compound; case; functional; remark; transition level ε(2−/3−) measured from the VBM [eV]; transition level ε(2−/3−) measured down from the CBM [eV]
4H-SiC; Mg–B defect pair (Mg_Si–B_C), on the quasi-cubic site of C and the quasi-cubic site of Si, net spin 1 μB at charge -2 and 0 μB at charge -3; r²SCAN; "the pair isn't bound at some charges; one charge would lose its carrier to a band; this method missed its lab check"; 2.68; -0.07